Computed values

According to r²SCAN+rVV10, hexagonal O3 Ra1 Ti1 in P6_3/mmc has a total magnetic moment per atom of 0.00 μB per atom. According to RPBE, monoclinic Ga1 Ge1 Ni4 Si2 (011) in Pm has an adsorption energy of atomic hydrogen at the GGA-RPBE level of -0.47 eV.